Computed values

Calculations on TiNbRu4Al2 (P4/mmm) (+2% biaxial strain in the (001) plane, other dimensions held) with DFT-r2SCAN yield a mean nearest-neighbor separation of 2.676 Å, a shortest Al–neighbor distance in the first coordination shell of 2.673 Å and a largest Al–ligand distance in the first coordination shell of 2.685 Å. With DFT-PBE, we obtain for ordered Si0.5Ge0.5 (P2/c) ((001)-plane biaxial strain: +4.5%, cell clamped out of plane) a mean nearest-neighbor separation of 2.577 Å, a shortest Si–neighbor distance in the first coordination shell of 2.500 Å and a largest Si–ligand distance in the first coordination shell of 2.897 Å. Calculations on Ba2TiSnO6 (I4/mmm) (in the unit cell of Sr2TiSnO6) with DFT (LDA) yield a mean nearest-neighbor separation of 2.094 Å and an average of the 12 shortest interatomic distances from the Ba site of 2.783 Å. With DFT-PBEsol, we obtain for a 2D form of SnMoSe3Te a mean nearest-neighbor separation of 2.589 Å, a thickness between the outermost atoms of 3.516 Å, a lattice parameter a of 3.428 Å, a unit-cell parameter b of 6.699 Å and an average of the 6 shortest interatomic distances from the Sn site of 2.833 Å. Calculations on W2MoO9 (Cmmm) (shear strain of +1.12% between the [001] and [100] directions) with DFT-PBEsol yield a mean nearest-neighbor separation of 1.898 Å, a shortest O–neighbor distance in the first coordination shell of 1.895 Å and a largest O–ligand distance in the first coordination shell of 1.904 Å. With DFT-r2SCAN, we obtain for Bi2ScIn3N6 (C2) (on the lattice of Y2ScIn3N6) a mean nearest-neighbor separation of 2.276 Å and an average of the 6 shortest interatomic distances from the Bi site of 2.434 Å. Calculations on Cr2ZrTiN4 (Pmm2) (+1.5% uniaxial deformation along [010], cell otherwise fixed) with DFT-PBEsol yield a mean nearest-neighbor separation of 2.075 Å, a shortest N–neighbor distance in the first coordination shell of 2.029 Å and a largest N–ligand distance in the first coordination shell of 2.206 Å. Calculations on ordered Mg0.5Cd0.5Te (P-4m2) (in the unit cell of MgMnTe2) with DFT-PBEsol yield a mean nearest-neighbor separation of 2.736 Å and an average of the 4 shortest interatomic distances from the Cd site of 2.763 Å. Calculations on ZrTiO4 (P-3m1) with DFT-PBEsol (remark: doubtful) yield a mean nearest-neighbor separation of 1.845 Å. Calculations on L10 FeNi (P4/mmm) (-3% uniaxial deformation along [110], cell otherwise fixed) with DFT-PBEsol yield a mean nearest-neighbor separation of 2.430 Å, a shortest Fe–neighbor distance in the first coordination shell of 2.430 Å and a largest Fe–ligand distance in the first coordination shell of 2.483 Å. With DFT-PBE, we obtain for Co3NiSi4 (P21) ((100)-plane biaxial strain: +4.5%, cell clamped out of plane) a mean nearest-neighbor separation of 2.352 Å, a shortest Co–neighbor distance in the first coordination shell of 2.339 Å and a largest Co–ligand distance in the first coordination shell of 2.879 Å. Calculations on InAl2As3 (P3m1) (+2.4% uniaxial deformation along [0001], cell otherwise fixed) with DFT-PBEsol yield a mean nearest-neighbor separation of 2.511 Å, a shortest In–neighbor distance in the first coordination shell of 2.592 Å and a largest In–ligand distance in the first coordination shell of 2.671 Å. Calculations on ordered Ge0.125Si0.875 (R3) ((0001)-plane biaxial strain: -4.5%, cell clamped out of plane) with DFT-PBEsol yield a mean nearest-neighbor separation of 2.304 Å, a shortest Ge–neighbor distance in the first coordination shell of 2.343 Å and a largest Ge–ligand distance in the first coordination shell of 2.383 Å. Calculations on ordered Ge0.5Si0.5O2 (F-43m) (in the unit cell of HfSiO4) with DFT-PBE yield a mean nearest-neighbor separation of 1.742 Å and an average of the 4 shortest interatomic distances from the Ge site of 1.860 Å. Calculations on BN (P-6m2) (+3% uniaxial strain along [11-20], other dimensions held) with rev-vdW-DF2 yield a mean nearest-neighbor separation of 1.457 Å, a shortest B–neighbor distance in the first coordination shell of 1.457 Å and a largest B–ligand distance in the first coordination shell of 1.479 Å. With r2SCAN+rVV10, we obtain for WZrSe4 (P3m1) (on the lattice of WPtSe4) a mean nearest-neighbor separation of 2.600 Å and an average of the 6 shortest interatomic distances from the Zr site of 2.639 Å. With PBE+D3(BJ), we obtain for WMo2ReS8 (Imm2) ((010)-plane biaxial strain: +2.4%, cell clamped out of plane) a mean nearest-neighbor separation of 2.406 Å, a shortest Mo–neighbor distance in the first coordination shell of 2.415 Å and a largest Mo–ligand distance in the first coordination shell of 2.417 Å. With DFT-PBEsol, we obtain for manganese(II) telluride (P63/mmc) (shear strain of +1.12% between the [0001] and [11-20] directions) a mean nearest-neighbor separation of 2.769 Å, a shortest Mn–neighbor distance in the first coordination shell of 2.769 Å and a largest Mn–ligand distance in the first coordination shell of 3.119 Å. With DFT-PBEsol, we obtain for ordered PtS1.25Se0.75 (Cm) (in the unit cell of Sn4S5Se3) a mean nearest-neighbor separation of 2.440 Å and an average of the 6 shortest interatomic distances from the Pt site of 2.462 Å. With DFT-PBE, we obtain for CoPtAl2 (Fm-3m) (on the lattice of CoNiAl2) a mean nearest-neighbor separation of 2.493 Å and an average of the 8 shortest interatomic distances from the Pt site of 2.493 Å. With DFT-PBEsol, we obtain for a 2D form of ordered NbSe1.5S0.5 (+0.75% in-plane biaxial strain) a mean nearest-neighbor separation of 2.519 Å, a thickness between the outermost atoms of 3.383 Å, a shortest Se–neighbor distance in the first coordination shell of 2.588 Å and a largest Se–ligand distance in the first coordination shell of 2.612 Å. Calculations on a 2D form of VAsCl with DFT-PBE yield a mean nearest-neighbor separation of 2.451 Å, a thickness between the outermost atoms of 3.443 Å, a lattice parameter a of 3.107 Å and an average of the 3 shortest interatomic distances from the Cl site of 2.374 Å. Calculations on Ge2SiN4 (Imma) (+1.8% shear strain between [001] and [100]) with DFT-PBEsol yield a mean nearest-neighbor separation of 1.900 Å, a shortest Ge–neighbor distance in the first coordination shell of 1.870 Å and a largest Ge–ligand distance in the first coordination shell of 1.991 Å. Calculations on Ga2AsI (P3m1) (in the unit cell of Ga2PI) with rVV10 yield a mean nearest-neighbor separation of 2.670 Å and an average of the 3 shortest interatomic distances from the As site of 2.442 Å.